{"compound": "Ba₂InCrTe₅", "space_group": "Cmc2₁, No. 36", "method": "r2SCAN+rVV10", "elastic stiffness C44 [GPa]": 15.2, "elastic stiffness C55 [GPa]": 26.3, "elastic stiffness C66 [GPa]": 17.1}
{"compound": "Ni7Si2Sb", "space_group": "I4/mmm", "method": "r2SCAN", "occupation n_5p per Sb atom": 3.6, "centroid of the occupied Sb 5p PDOS (E_F = 0) [eV]": -5.25}
{"compound": "BaMnFeF₇", "space_group": "C2/c, No. 15", "method": "HSE06", "largest sphere-integrated Mn moment magnitude [μ_B]": 4.26, "largest sphere-integrated Fe moment magnitude [μ_B]": 4.09, "largest sphere-integrated F moment magnitude [μ_B]": 0.10}
{"compound": "Nd₃Co₃Ga", "space_group": "Cmcm, No. 63", "method": "r2SCAN", "elastic stiffness C11 [GPa]": 122, "elastic stiffness C12 [GPa]": 53.4, "elastic stiffness C13 [GPa]": 51.3, "elastic stiffness C22 [GPa]": 83.1, "elastic stiffness C23 [GPa]": 60.3, "elastic stiffness C33 [GPa]": 94.8}